With transition-state theory on optB88-vdW//r2SCAN+rVV10, we obtain for (dimethylamino)trimethylsilane adsorbed on AlN(0001), with NH2 on three in four of the top Al atoms and NH3 on the rest (1.00 nm² cell) (remark: not checked against measurements; the polar slab has an unscreened field) an Arrhenius E_des for intact molecular desorption at 250 °C of 0.65 eV, a log10 of the molecular desorption rate constant in s⁻¹ at 150 °C of 9.6, a log10 of the molecular desorption rate constant in s⁻¹ at 250 °C of 11.1, a log10 of the molecular desorption rate constant in s⁻¹ at 350 °C of 12.1 and a log10 of the molecular desorption rate constant in s⁻¹ at 450 °C of 12.8.

With transition-state theory on rev-vdW-DF2//r2SCAN+rVV10, we obtain for tricarbonyl(trimethylenemethane)ruthenium adsorbed on a full inhibitor layer of pivalic acid (bound by tBuCOOH + NH2* → C5H9O2* + NH3; 3.4 per nm²), less one molecule per cell, on amorphous Si3N4 with 4.3 NH2 and 4.3 NH per nm² (1.16 nm² cell) (remark: not checked against measurements; one patch of a glass that a learned potential made; the slab has a lower form; with estimated vibrations) an Arrhenius E_des for intact molecular desorption at 250 °C of 0.52 eV, a log10 of the molecular desorption rate constant in s⁻¹ at 150 °C of 11.3 and a log10 of the molecular desorption rate constant in s⁻¹ at 250 °C of 12.5.

With transition-state theory on rev-vdW-DF2//r2SCAN+rVV10, we obtain for Si(NCO)4 adsorbed on non-crystalline SiO2 with 4.1 surface OH groups per square nanometer (1.45 nm² of surface per supercell) (remark: not checked against measurements; one patch of a glass that a learned potential made; the reference surface relaxed to a lower form; the slab has a lower form) an Arrhenius E_des for intact molecular desorption at 250 °C of 0.84 eV, a log10 of the molecular desorption rate constant in s⁻¹ at 150 °C of 9.8, a log10 of the molecular desorption rate constant in s⁻¹ at 250 °C of 11.8 and a log10 of the molecular desorption rate constant in s⁻¹ at 350 °C of 13.1.

With transition-state theory on rev-vdW-DF2//r2SCAN+rVV10, we obtain for (2,4-dimethylpentadienyl)(ethylcyclopentadienyl)ruthenium adsorbed on bare TiN(100) surface (1.16 nm² of surface per supercell) (remark: not checked against measurements) an Arrhenius E_des for intact molecular desorption at 250 °C of 0.86 eV, a log10 of the molecular desorption rate constant in s⁻¹ at 150 °C of 7.6, a log10 of the molecular desorption rate constant in s⁻¹ at 250 °C of 9.6, a log10 of the molecular desorption rate constant in s⁻¹ at 350 °C of 10.9 and a log10 of the molecular desorption rate constant in s⁻¹ at 450 °C of 11.8.

With transition-state theory on HSE06-D3(BJ)//r2SCAN+rVV10, we obtain for MoOCl4 adsorbed on a full inhibitor layer of aniline (bound by aniline + OH* → C6H6N* + H2O; 4.5 per nm²), less one molecule per cell, on non-crystalline Al2O3 with 7.2 surface OH groups per square nanometer (1.11 nm² of surface per supercell) (remark: not checked against measurements; one patch of a glass that a learned potential made; the slab has a lower form; with estimated vibrations) an Arrhenius E_des for intact molecular desorption at 400 °C of 1.39 eV, a log10 of the molecular desorption rate constant in s⁻¹ at 250 °C of 4.1, a log10 of the molecular desorption rate constant in s⁻¹ at 400 °C of 7.1 and a log10 of the molecular desorption rate constant in s⁻¹ at 550 °C of 9.0.

With transition-state theory on rev-vdW-DF2//r2SCAN+rVV10, we obtain for SiH3(NSi2H6) adsorbed on a full inhibitor layer of (dimethylamino)trimethylsilane (bound by SiMe3(NMe2) → SiC5H14N* + ½ H2; 2.0 per nm²) on bare W(110) (1.48 nm² cell) (remark: not checked against measurements; the inhibitors move aside, over an unknown barrier; with estimated vibrations) an Arrhenius E_des for intact molecular desorption at 250 °C of 2.42 eV, a log10 of the molecular desorption rate constant in s⁻¹ at 150 °C of -7.2, a log10 of the molecular desorption rate constant in s⁻¹ at 250 °C of -1.7 and a log10 of the molecular desorption rate constant in s⁻¹ at 350 °C of 2.0.

With transition-state theory on optB88-vdW//r2SCAN+rVV10, we obtain for HfCl4 adsorbed on a full inhibitor layer of acetic acid (bound by AcOH + OH* → C2H3O2* + H2O; 3.9 per nm²), less one molecule per cell, on non-crystalline Ta2O5 with 4.7 surface OH groups per square nanometer (1.27 nm² of surface per supercell) (remark: not checked against measurements; one patch of a glass that a learned potential made; the slab has a lower form; with estimated vibrations) an Arrhenius E_des for intact molecular desorption at 250 °C of 1.99 eV, a log10 of the molecular desorption rate constant in s⁻¹ at 150 °C of -6.2, a log10 of the molecular desorption rate constant in s⁻¹ at 250 °C of -1.7 and a log10 of the molecular desorption rate constant in s⁻¹ at 350 °C of 1.4.

With transition-state theory on rev-vdW-DF2//r2SCAN+rVV10, we obtain for MoCl5 adsorbed on a full inhibitor layer of butylphosphonic acid (bound by BuPO3H2 → PC4H10O3* + H*; 3.8 per nm²), less one molecule per cell, on bare TiSi2 (C54) (001) (1.57 nm² of surface per supercell) (remark: not checked against measurements; the adsorbed precursor is ionized, so this holds only at about one per cell; the slab has a lower form; with estimated vibrations) an Arrhenius E_des for intact molecular desorption at 400 °C of 1.57 eV, a log10 of the molecular desorption rate constant in s⁻¹ at 250 °C of 1.7, a log10 of the molecular desorption rate constant in s⁻¹ at 400 °C of 5.1 and a log10 of the molecular desorption rate constant in s⁻¹ at 550 °C of 7.2.

With transition-state theory on r2SCAN+rVV10, we obtain for HfCl4 adsorbed on hexagonal La2O3(0001) surface with a hydroxyl density of 10.0 OH/nm² (1.20 nm² of surface per supercell) (remark: not checked against measurements; includes a rearrangement of the surface; the slab has a lower form; the surface has many forms, and lower ones may exist) an Arrhenius E_des for intact molecular desorption at 250 °C of 3.82 eV, a log10 of the prefactor of molecular desorption in s⁻¹ at 250 °C of 19.0, a log10 of the molecular desorption rate constant in s⁻¹ at 150 °C of -26.5, a log10 of the molecular desorption rate constant in s⁻¹ at 250 °C of -17.8, a log10 of the molecular desorption rate constant in s⁻¹ at 350 °C of -11.9 and a log10 of the molecular desorption rate constant in s⁻¹ at 450 °C of -7.7.

Calculations on chlorotrimethylsilane adsorbed on clean (111) facet of Cu (0.88 nm² of surface per supercell) with transition-state theory on r2SCAN+rVV10 yield an Arrhenius E_des for intact molecular desorption at 250 °C of 0.48 eV, a log10 of the prefactor of molecular desorption in s⁻¹ at 250 °C of 15.6, a log10 of the molecular desorption rate constant in s⁻¹ at 150 °C of 9.8, a log10 of the molecular desorption rate constant in s⁻¹ at 250 °C of 10.9, a log10 of the molecular desorption rate constant in s⁻¹ at 350 °C of 11.7 and a log10 of the molecular desorption rate constant in s⁻¹ at 450 °C of 12.2.

Calculations on HfCl4 adsorbed on a full inhibitor layer of acetylacetone (enol) (bound by Hacac + OH* → C5H7O2* + H2O; 2.5 per nm²), less one molecule per cell, on native-oxide model for ruthenium consisting of a disordered RuO2 layer on Ru(0001) with 3.8 OH per square nanometre (1.57 nm² of surface per supercell) with transition-state theory on r2SCAN+rVV10 (remark: not checked against measurements; one patch of a glass that a learned potential made; with estimated vibrations) yield an Arrhenius E_des for intact molecular desorption at 250 °C of 2.10 eV, a log10 of the prefactor of molecular desorption in s⁻¹ at 250 °C of 18.7, a log10 of the molecular desorption rate constant in s⁻¹ at 150 °C of -6.3, a log10 of the molecular desorption rate constant in s⁻¹ at 250 °C of -1.5 and a log10 of the molecular desorption rate constant in s⁻¹ at 350 °C of 1.7.

Calculations on isopropoxodimethylaluminium adsorbed on a full inhibitor layer of bis(dimethylamino)dimethylsilane (bound by SiMe2(NMe2)2 → SiC6H17N2* + ½ H2; 1.9 per nm²), less one molecule per cell, on clean (0001) facet of Ru (1.57 nm² of surface per supercell) with transition-state theory on r2SCAN+rVV10 (remark: not checked against measurements; with estimated vibrations) yield an Arrhenius E_des for intact molecular desorption at 250 °C of 2.36 eV, a log10 of the prefactor of molecular desorption in s⁻¹ at 250 °C of 19.6, a log10 of the molecular desorption rate constant in s⁻¹ at 150 °C of -8.5, a log10 of the molecular desorption rate constant in s⁻¹ at 250 °C of -3.1 and a log10 of the molecular desorption rate constant in s⁻¹ at 350 °C of 0.5.

With transition-state theory on optB88-vdW//r2SCAN+rVV10, we obtain for tetrakis(tert-butoxo)hafnium adsorbed on a full inhibitor layer of acetylacetone (enol) (bound by Hacac + OH* → C5H7O2* + H2O; 3.3 per nm²), less one molecule per cell, on non-crystalline HfO2 with 6.7 surface OH groups per square nanometer (1.19 nm² of surface per supercell) (remark: not checked against measurements; crowded by its periodic images; one patch of a glass that a learned potential made; with estimated vibrations) an Arrhenius E_des for intact molecular desorption at 250 °C of 1.18 eV, a log10 of the molecular desorption rate constant in s⁻¹ at 150 °C of 6.8, a log10 of the molecular desorption rate constant in s⁻¹ at 250 °C of 9.5 and a log10 of the molecular desorption rate constant in s⁻¹ at 350 °C of 11.3.

Calculations on dicarbonyl(methylcyclopentadienyl)(nitrosyl)molybdenum adsorbed on a full inhibitor layer of acetic acid (bound by AcOH → C2H3O* + O* + ½ H2; 3.9 per nm²) on clean (110) facet of Mo (1.54 nm² of surface per supercell) with transition-state theory on rev-vdW-DF2//r2SCAN+rVV10 (remark: not checked against measurements; with estimated vibrations) yield an Arrhenius E_des for intact molecular desorption at 250 °C of 0.52 eV, a log10 of the molecular desorption rate constant in s⁻¹ at 150 °C of 11.7 and a log10 of the molecular desorption rate constant in s⁻¹ at 250 °C of 12.9.